Simulation summary

According to PET-OMat-S (machine-learned potential), LiNi2P2 [I4/mmm] (+1.5% biaxial strain in the (001) plane) has an energy difference ΔE with respect to the unstrained lattice of 3.497 meV/atom and a half-trace of the in-plane stress tensor (compression negative) of 2.838 GPa.

According to r²SCAN, Ba2HfS2Se2 [I4/mmm] (ε_biax = +2.4% in the (001) plane) has an energy difference ΔE with respect to the unstrained lattice of 13.44 meV/atom and a half-trace of the in-plane stress tensor (compression negative) of 2.930 GPa.

At the TM level, InAl3P3As [Pmm2] (ε_biax = +0.75% in the (001) plane) shows an energy difference ΔE with respect to the unstrained lattice of 0.816 meV/atom and a half-trace of the in-plane stress tensor (compression negative) of 0.818 GPa.

At the GGA-PBEsol level, GaAl2N3 [Imm2] (ε_biax = -1% in the (001) plane) shows an energy difference ΔE with respect to the unstrained lattice of 1.910 meV/atom and a half-trace of the in-plane stress tensor (compression negative) of -2.792 GPa.

According to MACE-MPA-0+D3(BJ) (machine-learned potential), ordered Sn0.5Ge0.5 [P3m1] (ε_biax = -0.75% in the (11-20) plane) has an energy difference ΔE with respect to the unstrained lattice of 1.011 meV/atom and a half-trace of the in-plane stress tensor (compression negative) of -0.782 GPa.

At the LDA level, scandium aluminate [P2_1/m] (ε_biax = -1.5% in the (100) plane) shows an energy difference ΔE with respect to the unstrained lattice of 4.118 meV/atom and a half-trace of the in-plane stress tensor (compression negative) of -3.893 GPa.

According to r²SCAN, Pb3Sn2S4Se [R3m] (ε_biax = -0.8% in the (0001) plane) has an energy difference ΔE with respect to the unstrained lattice of 1.243 meV/atom and a half-trace of the in-plane stress tensor (compression negative) of -0.801 GPa.

According to SevenNet-l3i5 (machine-learned potential), scheelite calcium tungstate (+1.5% uniaxial deformation along [001]) has an energy difference ΔE with respect to the unstrained lattice of 0.796 meV/atom and a uniaxial stress σ (positive in tension) of 1.233 GPa.

At the r²SCAN level, silver aluminate [P6_3/mmc] (+1.5% uniaxial deformation along [1-100]) shows an energy difference ΔE with respect to the unstrained lattice of 2.034 meV/atom and a uniaxial stress σ (positive in tension) of 4.154 GPa.

At the r²SCAN level, ordered CdS0.5Se0.5 [R3m] ((0001)-plane biaxial strain: +3%, cell clamped out of plane) shows an energy difference ΔE with respect to the unstrained lattice of 16.91 meV/atom and a half-trace of the in-plane stress tensor (compression negative) of 3.383 GPa.

According to Stillinger-Weber (force field), HgTe [F-43m] (-0.5% uniaxial strain along [110]) has an energy difference ΔE with respect to the unstrained lattice of 0.108 meV/atom and a uniaxial stress σ (positive in tension) of -0.204 GPa.

According to r²SCAN, Ca2LaNbO6 [R3] (ε_biax = +1% in the (0001) plane) has an energy difference ΔE with respect to the unstrained lattice of 2.230 meV/atom and a half-trace of the in-plane stress tensor (compression negative) of 2.460 GPa.